Simulation summary

tetragonal UCuAs2 (P4/nmm, #129) was studied in r2SCAN meta-GGA, where its mean atomic volume equals 19.0 Å³ per atom.